Simulation summary

With r²SCAN+D3(BJ), we obtain for a neutral Ta vacancy in TiHfTaSe6 (space group P1) (36-atom cell, from the pure elements) an energy of formation of 3.53 eV.

With hybrid DFT (HSE06), we obtain for a neutral In antisite on the Sb site in InTi4SbN2 (space group P-6m2) (32-atom cell, chemical potentials of the pure elements) (remark: doubtful: it includes the strain energy of another functional's geometry) an energy of formation of 0.08 eV.

Calculations on a neutral Te monovacancy (next to 4 Zn) in Zn2MgTe3 (space group I-4m2) (30-atom cell, chemical potentials of the pure elements) with DFT-PBEsol yield an energy of formation of 3.08 eV.

Calculations on a neutral Sb monovacancy (site 3 of 3) in Al3GaAsSb3 (space group P3m1) (32-atom cell, chemical potentials of the pure elements) with DFT (r2SCAN) yield an energy of formation of 3.54 eV.

With SevenNet-0 (machine-learned potential), we obtain for a neutral Ge vacancy (site 2 of 5) in Si8Ge5Sn3 (space group P1) (32-atom cell, from the pure elements) an energy of formation of 1.50 eV.

Calculations on a neutral Ni vacancy in NiAsS (space group P213) (24-atom cell, from the pure elements) with DFT (r2SCAN) yield an energy of formation of 1.89 eV.

Calculations on a neutral Sn antisite on the Al site (site 1 of 2) in SnAl3Hf12 (space group P4/mmm) (32-atom cell, chemical potentials of the pure elements) with r²SCAN-L (remark: doubtful: it includes the strain energy of another functional's geometry) yield an energy of formation of 0.17 eV.

Calculations on a neutral Au-on-Pd antisite (site 2 of 2) in Pd3AuTe8 (space group C2/m) (36-atom cell, from the pure elements) with SevenNet-l3i5 (machine-learned potential) (remark: doubtful: the cell, or its vacuum, may be too small for this result) yield an energy of formation of 0.74 eV.

With hybrid DFT (HSE06), we obtain for a neutral Cl antisite on the Au site in gold oxychloride (space group R-3) (36-atom cell, chemical potentials of the pure elements) an energy of formation of 2.73 eV.

Calculations on a neutral Mg monovacancy in Ir2MgO6 (space group P4_2/mnm) (36-atom cell, chemical potentials of the pure elements) with DFT (r2SCAN) (remark: doubtful) yield an energy of formation of 7.39 eV.

Calculations on a neutral H interstitial in ZrTi3Fe4 (space group P4/mmm) (32-atom cell, from the pure elements) with PET-OMat-S (machine-learned potential) yield an energy of formation of -0.17 eV.

Calculations on a neutral W vacancy (site 1 of 8) in W11Mo5 (space group Pm) (32-atom cell, W-rich) with PET-OMat-S (machine-learned potential) yield an energy of formation of 3.22 eV.

Calculations on a neutral P antisite on the Al site (site 2 of 3) in Al6P5Sb (space group C2) (36-atom cell, chemical potentials of the pure elements) with r²SCAN+D3(BJ)-ATM yield an energy of formation of 2.95 eV.

With DFT (r2SCAN), we obtain for a neutral Te monovacancy (3-fold site) in a sheet of Te2Se (48-atom supercell, Se-rich conditions) an energy of formation of 0.63 eV.

With hybrid DFT (HSE06), we obtain for a neutral La monovacancy (site 3 of 3) in La8GeSe7 (space group I4/mmm) (32-atom cell, chemical potentials of the pure elements) (remark: doubtful: it includes the strain energy of another functional's geometry) an energy of formation of 2.70 eV.

Calculations on a neutral H interstitial in Ti2NbSi6 (space group C222) (36-atom cell, from the pure elements) with hybrid DFT (HSE06) (remark: doubtful: it includes the strain energy of another functional's geometry) yield an energy of formation of 0.19 eV.

Calculations on a neutral P antisite on the As site (site 2 of 2) in Ga4PAs3 (space group P-4m2) (32-atom cell, chemical potentials of the pure elements) with r²SCAN+D4 (remark: doubtful: it includes the strain energy of another functional's geometry) yield an energy of formation of -0.09 eV.

Calculations on a neutral B monovacancy (5-fold site) in cesium octahydrotriborate (space group Cmcm) (72-atom cell, chemical potentials of the pure elements) with DFT (LDA) (remark: doubtful: it includes the strain energy of another functional's geometry) yield an energy of formation of 2.58 eV.

With hybrid DFT (HSE06), we obtain for a neutral N monovacancy in PtZr3N (space group Cmcm) (30-atom cell, chemical potentials of the pure elements) (remark: doubtful: it includes the strain energy of another functional's geometry) an energy of formation of 4.14 eV.

Calculations on a neutral Cu antisite on the Si site (site 3 of 3) in Cu4Ca2Si3P (space group P4mm) (40-atom cell, chemical potentials of the pure elements) with r²SCAN+D4 yield an energy of formation of 1.03 eV.

Calculations on a neutral Br monovacancy (site 2 of 2) in NiSc7Br12 (space group R-3) (40-atom cell, chemical potentials of the pure elements) with DFT-PBEsol yield an energy of formation of 3.82 eV.

With PET-OMat-S (machine-learned potential), we obtain for a neutral Sc antisite on the Ni site in AuNi2Sc (space group P4/mmm) (32-atom cell, chemical potentials of the pure elements) an energy of formation of 0.83 eV.

With r²SCAN+SOC, we obtain for a neutral La monovacancy in Ir2Ta2La (space group I4/mmm) (25-atom cell, chemical potentials of the pure elements) (remark: doubtful: it includes the strain energy of another functional's geometry) an energy of formation of 4.26 eV.

With DFT (r2SCAN), we obtain for a neutral Bi vacancy in Ca2BiO4 (space group Fd-3m) (56-atom cell, from the pure elements) (remark: doubtful) an energy of formation of 6.37 eV.